DFT results

Calculations on a surface Cu atom (bonded to 8 Cu, and to C of the adsorbate; level with the adsorbate-free surface's top heavy atom; one of 4 alike) beside reacted Mo(CO)6 (split into C5MoO5 (on Cu) and CO (on Cu)) on bare Cu(100) (coverage 0.99 per nm²) with PBEsol ΔSCF on r2SCAN+rVV10 geometries (remark: its lab check passed, but had no case like this; other products may be lower) yield a Cu 2p3/2 binding energy (referenced to the Fermi level, calibrated to one measured line) of 932.89 eV and a ΔEB(Cu 2p3/2) relative to the substrate line of 0.08 eV.